DFT results

Ag2Cu3NiSn2 [Pm, #6], (100) in-plane biaxial strain of -1.5%
functional: PBE
unit-cell parameter a: 4.969 Å
b lattice parameter: 4.399 Å
unit-cell parameter c: 5.794 Å
density ρ: 9.211 g/cm³
mean nearest-neighbour (NN) spacing: 2.690 Å
shortest Sn–neighbor distance in the first coordination shell: 2.674 Å